Computed values

[HSE06-D3(BJ)//r2SCAN+rVV10] clean InP(110), reaction AsH2C(CH3)3(g) → AsHC(CH3)3* + H* (dissociative adsorption; AsHC(CH3)3 goes to the In atom and H to the P atom) at two top atoms that surface each other across a trough (bare In and bare P), 1.47 nm² cell (remark: r2SCAN+rVV10 missed its lab check on barriers): ΔE‡ relative to the adsorbed reactants = 0.45 eV, E_TS relative to the separated reactants = -0.77 eV, barrier ΔE‡ to the back reaction = 0.25 eV
[rev-vdW-DF2 with HSE06 band edges] zinc-blende InSb (F-43m), Zr on In's site, with the pure elements as reservoirs (remark: an unsure finite-size correction; not checked against measurements): energy of defect formation with the Fermi level at the gap centre = 0.45 eV, favoured charge state with the Fermi energy at the middle of the band gap = 1 e
[transition-state theory on r2SCAN+rVV10] amorphous Si2N2O (1.7 NH2/nm², 3.4 OH/nm², 3.4 NH/nm²), reaction N-H* + MoCl5 → N-MoCl4* + HCl at a full inhibitor layer of (dimethylamino)trimethylsilane (bound by SiMe3(NMe2) + H* → SiC3H9* + C2H7N; 2.5 per nm²), lateral cell area 1.18 nm², under 10 Pa of gas (remark: not checked against measurements; its edge-sharing tetrahedra may be unusually reactive; one patch of a glass that a learned potential made; the slab has a lower form; with estimated vibrations): Arrhenius E_a of the reaction from the adsorbed state at 400 °C = 0.49 eV, log10 A (s⁻¹), reaction from the adsorbed state, 400 °C = 9.6, log10 of the rate constant from the adsorbed state in s⁻¹ at 400 °C = 6.0, decadic logarithm of the reaction probability per incident molecule at 400 °C = -7.3
[RPBE on rescaled r2SCAN geometries] Al1 Mo3 (Pm-3n), freestanding 0.48-nm-diameter nanowire oriented along the [100] direction, modeled as a periodic Al2Mo4 cell of 6 atoms (remark: this method missed its lab check on elements' work functions): WF = 3.81 eV
[RPBE on r2SCAN geometries] copper (Fm-3m), Cd replacing Cu at the coherent twin interface with (111) twin plane (remark: not checked against measurements): E_seg at the site nearest the fault plane, negative for binding = -0.024 eV
[scalar-relativistic r2SCAN] vanadium–strontium neutral-atom pair in isolation, lowest-energy state found, with respect to the isolated atoms (remark: not checked against measurements; r2SCAN's free V atom has a configuration that isn't the lowest in CCSD(T)): V(r = 0.9 Å) = 193.7 eV, V(r = 1 Å) = 123.9 eV, V(r = 1.1 Å) = 79.55 eV, V(r = 1.2 Å) = 51.96 eV, V(r = 1.3 Å) = 34.04 eV, V(r = 1.4 Å) = 22.32 eV
[HSE06-D3(BJ)//r2SCAN+rVV10] amorphous HfO2 with 6.7 OH per nm², reaction O-H* + PH2(tBu) → O-PH(tBu)* + H2 (PH2(tBu) = (tert-butyl)phosphine), 1.19 nm² cell (remark: r2SCAN+rVV10 missed its lab check on barriers; one patch of a glass that a learned potential made; other bonds change too): energy barrier with respect to the adsorbed state = 2.18 eV, TS energy relative to separated reactants = 0.95 eV
[r2SCAN ΔSCF on r2SCAN+rVV10 geometries] hydroxylated anatase TiO2(001), with 4.7 terminal OH per nm², Cl atom (in Cl2HOTi; bonded to Ti; one of 2 alike) of the adsorbed product of the step O-TiCl3* + H2O → O-TiCl2(OH)* + HCl (earlier: TiCl4 binds at O-H and loses Cl as HCl), coverage 0.78 per nm² (remark: not checked against measurements; the real surface's full reconstruction is left out; the product may have lower forms): Cl 2p3/2 core-level shift with respect to Ti-bound Cl in gaseous TiCl4 = -1.90 eV, Cl 2p3/2 initial-state shift vs. Ti-bound Cl in TiCl4(g) = -0.78 eV, screening contribution to the Cl 2p3/2 binding energy shift with respect to Cl bound to Ti in gaseous TiCl4 = -1.12 eV
[r2SCAN+rVV10] fluorinated wurtzite ZnO(10-10) with 11.9 F/nm², ligand transfer F* + AlCl(CH3)2 → CH3* + AlFCl(CH3), which hands CH3 to a top Zn atom (originally bonded to 4 F and 1 O), cell area 1.34 nm² (remark: the surface is metastable, as it has a lower form): ZPE(TS) − ZPE(adsorbed state) = 0.03 eV, ZPE(TS) − ZPE(separated reactants) = 0.07 eV, change in zero-point energy on adsorption, before reaction = 0.04 eV, ΔE_ZPE for the reaction, from isolated reactants to isolated products = 0.02 eV
[HISS] alpha-quartz SiO2 (P3221), B on Si's site, net spin 2 μB at charge +1 and 1 μB at charge 0, in a metastable form at charge 0 (remark: the same atoms are lower as another defect; the carrier changes its orbital on the way; from an extrapolated curve; such barriers missed their lab check, and real ones can be far lower): classical barrier for hole capture at charge state 0 (configuration-coordinate diagram) = 0.19 eV, E_b (Marcus), hole capture, q = 0 = 0.18 eV
[r2SCAN on r2SCAN+rVV10 geometries] bare monoclinic-phase ZrO2 (-111) substrate, O atom (bonded to H and C, and to Zr of the surface; donating an H bond to O) of intact adsorbed MeOH, adsorbed at an areal density of 0.75/nm²: Bader charge on O in the ground state = -1.28 e, q_Bader(O) with the core hole (hole charge included) = -0.77 e, extra electrons in the adsorbate's Bader volumes with the core hole relative to the ground state (overestimate of charge transfer) = 0.22
[HSE06 at r2SCAN's lattice] bixbyite In2O3 (Ia-3), N on O's site next to Si on In's site, charge +3, C1 symmetry: N–O bond length at the defect = 1.350 Å, average distance between the defect Si atom and 2 neighboring O atoms = 1.727 Å
[transition-state theory on HSE06-D3(BJ)//r2SCAN+rVV10 (no better than guessing on published processes)] Cu2O(100) with 5.6 bridging OH per nm² (a model of copper's native oxide) versus methylated amorphous SiO2 (a model of SiOCH), with 2.8 Si-CH3 and 1.4 OH per nm², initial uptake of bis(ethylcyclopentadienyl)ruthenium after the inhibitor acetylacetone (enol) (100 Pa; a full layer wherever it stays), precursor at 10 Pa (remark: r2SCAN+rVV10 missed its lab check on sticking probabilities; first steps on ideal surfaces, not a film's selectivity; one patch of a glass that a learned potential made; the limits are for a further step that takes 1 s or no time; the slab may have a lower form; this approach missed its lab check on selectivity; uptake on SiOCH may be too high; uptake on oxidised Cu may be too low): lower limit of log10(uptake rate on oxidized Cu / uptake rate on SiOCH) at 150 °C = -19.5, upper estimate of the log10 relative uptake rate, surface-oxidized Cu versus SiOCH, at 150 °C = -7.4
[rev-vdW-DF2] CHCHCHCHC adsorbed on Rh(111) (remark: this method missed its lab check): E_form using CH4 gas and H2 gas as references = 4.23 eV
[r2SCAN-D4//ωB97X-D3(BJ)] free-electron attachment to vapor-phase GaF3(C2H4) releasing one fluorine atom and leaving GaF2(C2H4)⁻ as a loosely bound adduct of its fragments (remark: not checked against measurements): thermodynamic threshold energy at 0 K = 2.79 eV
[LAK on r2SCAN geometries] InGaZnO4 (amorphous, quench rate = 3 K/ps), O atom (of a hydroxyl; neighbours Ga at 1.92 Å (which has 5 O), In at 2.18 Å (5 O); H at 0.971 Å; 0.97 Å from the defect) at interstitial H (charge -1; as a hydroxyl; nearest metals Ga at 2.4 Å, In at 2.7 Å, Ga at 2.7 Å, In at 2.9 Å and Ga at 3.2 Å) (remark: such values missed their lab check; a learned potential made the glass; it may ionize in a larger cell; metals trap two of the electrons, and in HSE06 such forms are almost never as stable as charge +1; the sign means little, as η is near 1): ¹⁷O QCC (C_Q) = 6.77 MHz, asymmetry parameter of the nuclear quadrupole interaction = 0.94